compound  system  method  remark  result
amorphous Al2SiO5  reaction Al-O + NH3 → Al-NH2 + H-O of one molecule with one Al-O bond, mean over 2 typical bonds  rev-vdW-DF2 on r²SCAN+rVV10 geometries  the same calculation in r2SCAN+rVV10 missed its lab check on reaction energies; a learned potential made the glass; the search is unsure in glasses with a metal; at some sites the attacked bond doesn't fully break  reaction energy (from the free gas and the empty glass, negative if favourable) 1.93 eV
amorphous phase of Si2N2O  reaction Si-N + CH3OH → Si-OCH3 + H-N of one molecule with one Si-N bond, at one 1.74 Å bond picked for a low product, with the attacked Si bonded to 1 O and 3 N, and the leaving N to 3 Si at angles of 115° and 121° to the bond  r²SCAN on r²SCAN+rVV10 geometries  the same calculation in r2SCAN+rVV10 missed its lab check on reaction energies; a learned potential made the glass; the attacked bond doesn't fully break  reaction energy (from the free gas and the empty glass, negative if favourable) -0.36 eV
the reaction SiN(CH3)2* → N(CH3)2* + Si* on Mo/Si-terminated tetragonal MoSi2(110)  -  RPBE//rev-vdW-DF2  not checked against measurements  reaction energy (each species adsorbed separately) -0.07 eV
BF3* → BF2* + F* on Pt(111)  -  rev-vdW-DF2  not checked against measurements  reaction energy (each species adsorbed separately) 1.27 eV
CF2C(O)CHC(CF)O* → CC(O)CHC(CF2)O* + F* step on the (101) face of Al/Cu-terminated θ-CuAl2  -  optB88-vdW//rev-vdW-DF2  not checked against measurements  reaction energy (each species adsorbed separately) -2.30 eV
the reaction SiF3I* → SiF3* + I* on Co/Si-terminated CoSi2(110)  -  rev-vdW-DF2  not checked against measurements  reaction energy (each species adsorbed separately) -1.19 eV
bare Si(001)-2×1 surface  reaction C (second layer) + Si (top layer) → C (top layer) + Si (second layer) (direct exchange between the top two layers; the two bonded atoms swap places directly, with no adatom or vacancy to help), 2.36 nm² cell  rev-vdW-DF2//r²SCAN+rVV10  not checked against measurements; a bare dimer is flat rather than buckled in some state; the reference surface relaxed to a lower form  reaction energy -0.34 eV; reaction energy (to the product, at the best site found) -0.44 eV
AlN(10-10) with all top-layer Al and N atoms singly terminated by NH2 and H, respectively  etch step *Al + *NH + HF(g) + H2O(g) → *Al-F + *NH-H + H2O(g) (HF splitting its H-F bond over Al and NH, with H2O as the proton's relay), 0.93 nm² cell  r²SCAN+rVV10  not checked against measurements; other bonds change too  reaction energy (from the separated reactants to the separated products) -0.88 eV
amorphous InGaZnO4  reaction In-O + HBr → In-Br + H-O of one molecule with one In-O bond, at one 2.2 Å bond picked as typical, with the attacked In bonded to 5 O, and the leaving O to 2 Zn and 2 In at angles of 103°, 104° and 105° to the bond  r²SCAN+rVV10  this method missed its lab check on reaction energies; a learned potential made the glass; other bonds change too; the search is unsure in glasses with a metal; the molecule falls apart with no barrier  reaction energy (from the free gas and the empty glass, negative if favourable) 1.31 eV
dissociation of adsorbed H2O to adsorbed OH and H on Mo(110) with 2.3 preadsorbed acetylacetonate ligands per nm²  1.75 nm² cell, acac: acetylacetonate  r²SCAN+rVV10//rev-vdW-DF2  not checked against measurements; the layer rearranges into a lower form than its reference; the layer has a lower arrangement that the search missed  reaction energy (each species adsorbed separately) -1.27 eV
the reaction Si3H8* → SiH3SiH2SiH2* + H* on Co/Si-terminated CoSi(100) precovered with 1.3 iPr-amd per nm²  1.56 nm² cell, iPr-amd: N,N'-diisopropylacetamidinate  r²SCAN+rVV10//rev-vdW-DF2  not checked against measurements; an adsorbate has partly split; an adsorbed state may be short-lived; it may split as it lands; the slab's lower magnetic state isn't used  reaction energy (each species adsorbed separately) 0.10 eV
cleavage of surface-bound AlI into adsorbed Al and I atoms on the Al-terminated (100) facet of NiAl  -  rev-vdW-DF2  this method puts whole depositions too far uphill  reaction energy (each species adsorbed separately) -0.48 eV